DFT results

r²SCAN ΔSCF on r²SCAN+rVV10 geometries predicts that a surface O atom (bonded to 2 H and Hf; donating 2 H bonds to O; 0.1 Å above the adsorbate-free surface's top heavy atom) beside reacted acetylacetone (enol) (split into C5H7O2 (on Hf) and H (on O)) on hydroxylated m-HfO2(-111) with terminal and bridging OH coverages of 2.3 and 2.3 nm⁻² (coverage = 0.76/nm2) (remark: its lab check passed, but had no case like this; other products may be lower) has a core-level O 1s binding energy (from the vacuum level of the adsorbate-free surface, calibrated to one measured line) of 538.26 eV, a core-level O 1s binding-energy shift (relative to the substrate's own line) of 3.06 eV, an initial-state part of the O 1s shift (relative to the substrate's own line) of 1.36 eV and a final-state (screening) part of the O 1s shift (relative to the substrate's own line) of 1.70 eV.
r²SCAN ΔSCF on r²SCAN+rVV10 geometries predicts that a surface O atom (bonded to H and Si, and to Sn of the adsorbate; donating an H bond to O; 0.1 Å below the adsorbate-free surface's top heavy atom) beside the adsorbed product of the step Sn-O-H* + Hf(NMe2)4 → Sn-O-Hf(NMe2)3* + HNMe2 (earlier: SnCl4 binds at O-H and loses Cl as HCl, then H2O replaces the grafted group's Cl with OH, releasing HCl (three times)) on α-cristobalite SiO2(101) surface with 4.9 single silanol groups per nm² (coverage = 0.61/nm2) (remark: its lab check passed, but had no case like this; the product may have lower forms) has a core-level O 1s binding energy (from the vacuum level of the adsorbate-free surface, calibrated to one measured line) of 539.39 eV, a core-level O 1s binding-energy shift (relative to the substrate's own line) of 1.42 eV, an initial-state part of the O 1s shift (relative to the substrate's own line) of 1.60 eV and a final-state (screening) part of the O 1s shift (relative to the substrate's own line) of -0.18 eV.
PBEsol ΔSCF on r²SCAN+rVV10 geometries predicts that an O atom (in C2H7OSi; bonded to H and Si; accepting an H bond from O, donating an H bond to O) of the adsorbed product of the step O-SiMe2(NMe2)* + H2O → O-SiMe2(OH)* + HNMe2 (earlier: SiMe2(NMe2)2 binds at O-H and loses NMe2 as HNMe2) on hydroxyl-covered (0001) face of alpha-Al2O3 bearing 15.3 bridged OH groups per square nanometre (coverage = 0.73/nm2) (remark: its lab check passed, but had no case like this; the product may have lower forms) has a core-level O 1s binding energy (from the vacuum level of the adsorbate-free surface, calibrated to one measured line) of 536.11 eV and a core-level O 1s binding-energy shift (relative to the substrate's own line) of 1.77 eV.
r²SCAN ΔSCF on r²SCAN+rVV10 geometries predicts that a surface O atom (bonded to Ga, In and Zn; 2.5 Å below the adsorbate-free surface's top heavy atom) beside reacted ZnEt2 (split into C2H5Zn (on O) and C2H5 (on In)) on bare amorphous InGaZnO4 (coverage 0.86 per nm²) (remark: its lab check passed, but had no case like this; one small patch, and a learned potential made the glass; other products may be lower) has a core-level O 1s binding energy (from the vacuum level of the adsorbate-free surface, calibrated to one measured line) of 536.04 eV, a core-level O 1s binding-energy shift (relative to the substrate's own line) of 0.00 eV, an initial-state part of the O 1s shift (relative to the substrate's own line) of 0.20 eV and a final-state (screening) part of the O 1s shift (relative to the substrate's own line) of -0.20 eV.
PBEsol ΔSCF on r²SCAN+rVV10 geometries predicts that a surface O atom (bonded to Zr, and to Zr of the adsorbate; accepting an H bond from O; 0.3 Å above the adsorbate-free surface's top heavy atom) beside the adsorbed product of the step O-H* + Zr(NEtMe)4 → O-Zr(NEtMe)3* + HNEtMe on OH-terminated m-ZrO2(-111) (4.5 bridging OH nm⁻²) (coverage = 0.75/nm2) (remark: its lab check passed, but had no case like this; the product may have lower forms) has a core-level O 1s binding energy (from the vacuum level of the adsorbate-free surface, calibrated to one measured line) of 534.51 eV and a core-level O 1s binding-energy shift (relative to the substrate's own line) of -0.31 eV.
RPBE ΔSCF on r²SCAN+rVV10 geometries predicts that an O atom (in CO; bonded to C) of reacted RuCpEt(CO)2 (split into C8H10ORu (on Ru) and CO (on Ru)) on adsorbate-free Ru (0001) facet (coverage = 0.99/nm2) (remark: its lab check passed, but had no case like this; other products may be lower) has a core-level O 1s binding energy (from the Fermi level, calibrated to one measured line) of 530.23 eV.
LAK ΔSCF on r²SCAN geometries gives an O atom (bonded to 4 Hf at 2.13 to 2.46 Å and 1 Ti at 2.30 Å; 2.2 Å into the monoclinic HfO2(010) from the electrode's outer plane) in a stack of TiN(001)/monoclinic HfO2(010)/TiN(001) capacitor (remark: atoms' shifts narrowly missed their lab check; one small model of the interface; the stack has a lower, rebuilt form; the oxide's binding energies are probably too high) a core-level O 1s binding energy (from the Fermi level, calibrated to one measured line) of 531.96 eV.
PBEsol ΔSCF on r²SCAN+rVV10 geometries gives an O atom (bonded to H and O, and to Mo of the surface; donating an H bond to O) of intact adsorbed H2O2 on Mo(110) with half a monolayer of O adsorbed at three-fold hollows in a (2×1) pattern (coverage = 0.89/nm2) (remark: at best metastable, as a reacted form is lower) a core-level O 1s binding energy (from the Fermi level, calibrated to one measured line) of 533.09 eV.
PBEsol ΔSCF on r²SCAN+rVV10 geometries predicts that an O atom (in C5O5W; bonded to C; one of 3 alike) of reacted W(CO)6 (split into C5O5W (on W) and CO (on W)) on adsorbate-free W (110) facet (coverage = 0.88/nm2) (remark: its lab check passed, but had no case like this; other products may be lower; a charge-transfer final state, so the main line may lie higher) has a core-level O 1s binding energy (from the Fermi level, calibrated to one measured line) of 532.58 eV.
PBEsol ΔSCF on r²SCAN+rVV10 geometries predicts that an O atom (bonded to C, and to Mg of the surface; one of 2 alike) of intact adsorbed CO2 on MgO(100) (clean surface) (coverage = 0.71/nm2) has a core-level O 1s binding energy (from the vacuum level of the adsorbate-free surface, calibrated to one measured line) of 536.17 eV and a core-level O 1s binding-energy shift (relative to the substrate's own line) of 2.13 eV.
r²SCAN ΔSCF on r²SCAN+rVV10 geometries predicts that a surface O atom (bonded to H and Ga, and to Hf of the adsorbate; 0.3 Å below the adsorbate-free surface's top heavy atom; one of 2 alike) beside the adsorbed product of the step O-H* + Hf(NEtMe)4 → O-Hf(NEtMe)3* + HNEtMe on β-phase Ga2O3 (010) facet with a hydroxyl layer of 5.8 terminally bound and 5.8 bridge-bonded OH per nm² (coverage = 0.73/nm2) (remark: its lab check passed, but had no case like this; the product may have lower forms) has a core-level O 1s binding energy (from the vacuum level of the adsorbate-free surface, calibrated to one measured line) of 536.70 eV, a core-level O 1s binding-energy shift (relative to the substrate's own line) of 0.96 eV, an initial-state part of the O 1s shift (relative to the substrate's own line) of 0.15 eV and a final-state (screening) part of the O 1s shift (relative to the substrate's own line) of 0.81 eV.
PBEsol ΔSCF on r²SCAN+rVV10 geometries predicts that an O atom (in C3H7O; bonded to C, and to Si of the surface) of reacted acetone (turned into C3H7O (with H from the slab, on Si)) on OH/H-terminated Si(100)-(2×1) (one of each per dimer, all OH on the same side of the dimer row) (coverage = 0.85/nm2) (remark: other products may be lower) has a core-level O 1s binding energy (from the vacuum level of the adsorbate-free surface, calibrated to one measured line) of 535.88 eV.
RPBE ΔSCF on r²SCAN+rVV10 geometries predicts that an O atom (bonded to C, and to Si and Ti of the surface) of intact adsorbed HCOOH on bare TiSi2 (001) substrate (C54 phase) (coverage = 0.64/nm2) (remark: its lab check passed, but had no case like this; the thin slab distorts; the surface is metastable, as it has a lower form) has a core-level O 1s binding energy (from the Fermi level, calibrated to one measured line) of 532.08 eV.
RPBE ΔSCF on r²SCAN+rVV10 geometries predicts that an O atom (bonded to C, and to Ti of the surface; one of 2 alike) of intact adsorbed CO2 on TiN(100) (clean surface) (coverage = 0.86/nm2) (remark: its lab check passed, but had no case like this) has a core-level O 1s binding energy (from the Fermi level, calibrated to one measured line) of 531.36 eV.
PBEsol ΔSCF on HSE06 geometries predicts that the mean line of the regular O atoms inside the amorphous SiO2 in a stack of slab of GaN with SiO2-covered polar faces (remark: one small model of the interface) has a core-level O 1s binding energy (from the valence band maximum of GaN, calibrated to one measured line) of 530.56 eV.
PBEsol ΔSCF on r²SCAN+rVV10 geometries predicts that an O atom (in O2; bonded to O, and to As and Ga of the surface) of reacted O3 (split into O2 (on As and Ga) and O (on Ga)) on GaAs(110) (clean surface) (coverage = 0.74/nm2) (remark: its lab check passed, but had no case like this; other products may be lower; less sure, as electrons probably drifted into a level that the hole pulls down) has a core-level O 1s binding energy (from the vacuum level of the adsorbate-free surface, calibrated to one measured line) of 537.55 eV.
PBEsol ΔSCF on r²SCAN+rVV10 geometries gives an O atom (in ClMoO2; bonded to Mo, and to La of the surface; one of 2 alike) of the adsorbed product of the step MoO2Cl2 → MoO2Cl* + Cl* on La2O3(0001) (hexagonal phase, clean surface) (coverage = 0.83/nm2) (remark: its lab check passed, but had no case like this; the product may have lower forms; a little less sure, as it converged slowly) a core-level O 1s binding energy (from the vacuum level of the adsorbate-free surface, calibrated to one measured line) of 534.45 eV.